Simulation summary

The recoil ejection of AlF from the surface of AlN(0001) with three F for every four top Al atoms (13.59 eV of recoil energy imparted along the outward normal to the entire AlF moiety, attached via 3 Al–N bonds with its Al lying 1.67 Å beneath the topmost atom, 1.00 nm² simulation cell, 0 K, single run) was studied in r2SCAN molecular dynamics, where its magnetic moment within the AlF's atomic spheres (at 7.2 fs) equals 0.00 μB, its magnetic moment within the AlF's atomic spheres (at 14.85 fs) equals 0.00 μB, its magnetic moment within the AlF's atomic spheres (at 23.82 fs) equals 0.00 μB, its magnetic moment within the AlF's atomic spheres (at 36.22 fs) equals 0.00 μB, its magnetic moment within the AlF's atomic spheres (at 55.01 fs) equals 0.23 μB and its magnetic moment within the AlF's atomic spheres (at 77.46 fs) equals 0.01 μB.